At the PBEsol on HSE06 geometries level, the C_{Si}-Pt_{Si} associate in diamond cubic silicon (Fd-3m) (charge -1, spin 1/2, about Cs symmetry, nucleus: Si with 1 Pt at 2.34 Å and 3 Si at 2.36 to 2.41 Å, 2.34 Å from the atom with the most spin, mean of 2 alike) (remark: rough, as it's sensitive to the k-mesh; the isotropic part lacks core polarization) shows a ²⁹Si a_iso of -8.68 MHz and an A_dip(²⁹Si) (A∥ = A_iso + 2A_dip) of -2.85 MHz.